{"formula": "Ba₂Nb₂O₇", "sg": "Cmc2₁", "case": "vacant oxygen site, site 4a at 0 0.3 0.21", "xc": "r2SCAN with HSE06 band edges", "remark": "further charges may be stable", "zero-phonon energy for hole capture at a centre of charge +1 [eV]": 3.53, "structural relaxation energy after a defect of charge +1 captures a hole [eV]": 0.76, "average phonon energy ⟨ħω⟩ for hole trapping at a defect of charge +1 [meV]": 80, "lower-bound Huang-Rhys factor for capture of a hole by the defect with charge +1": 9.6, "classical hole capture barrier (q = +1) [eV]": 2.50, "vertical emission energy for radiative hole capture by the +1 state [eV]": 2.77}
{"formula": "Tb₂Co₂I (0001) surface", "sg": "P6₃/mmc", "case": "outermost layer Tb, subsurface Co", "xc": "DFT (r2SCAN)", "workfunction [eV]": 3.23}
{"formula": "HgZn2S3", "sg": "Fdd2", "case": "S on Zn's site, site 8a at 0 0 1.0", "xc": "hybrid DFT (HSE06)", "remark": "further charges may be stable", "charge-state transition level (+1/+2) referenced to the VBM [eV]": 0.34, "charge-state transition level (+1/+2) under the CBM [eV]": 1.77, "charge-state transition level (0/+1) referenced to the VBM [eV]": 0.89, "charge-state transition level (0/+1) under the CBM [eV]": 1.22, "charge-state transition level (−2/0) referenced to the VBM [eV]": 1.69, "charge-state transition level (−2/0) under the CBM [eV]": 0.41}
{"formula": "anti-Ruddlesden-Popper Ca4Sb2O", "sg": "I4/mmm", "case": "interstitial Ca", "xc": "hybrid DFT (HSE06)", "remark": "further charges may be stable", "charge-state transition level (+1/+2) referenced to the VBM [eV]": 1.51, "charge-state transition level (+1/+2) under the CBM [eV]": 0.03, "charge-state transition level (0/+1) referenced to the VBM [eV]": 1.54, "charge-state transition level (0/+1) under the CBM [eV]": 0.00}
{"formula": "MgSeO3", "sg": "Pnma", "case": "Fe on Mg's site", "xc": "r2SCAN with HSE06 band edges", "charge-state transition level (0/+1) referenced to the VBM [eV]": 1.89, "charge-state transition level (0/+1) under the CBM [eV]": 3.73, "charge-state transition level (−4/0) referenced to the VBM [eV]": 4.38, "charge-state transition level (−4/0) under the CBM [eV]": 1.24}
{"formula": "Sr₂PO₃N", "sg": "Pnma", "case": "substitutional carbon on the oxygen site, site 8d at 0.23 0.53 0.33", "xc": "r2SCAN with HSE06 band edges", "charge-state transition level (+1/+2) referenced to the VBM [eV]": 0.96, "charge-state transition level (+1/+2) under the CBM [eV]": 4.29, "charge-state transition level (0/+1) referenced to the VBM [eV]": 1.96, "charge-state transition level (0/+1) under the CBM [eV]": 3.29, "charge-state transition level (−1/0) referenced to the VBM [eV]": 2.07, "charge-state transition level (−1/0) under the CBM [eV]": 3.18}
{"formula": "Mn₅Fe₃ (010) surface", "sg": "Cmmm", "case": "outermost layer MnFe₃, subsurface 4 Mn", "xc": "DFT (r2SCAN)", "workfunction [eV]": 4.45}
{"formula": "Ca₄SiN₄ (001) surface", "sg": "P2₁/c", "case": "outermost layer Ca, subsurface N", "xc": "DFT (r2SCAN)", "outward shift δz of outer Ca atoms with respect to mid-slab [angstrom]": -0.20}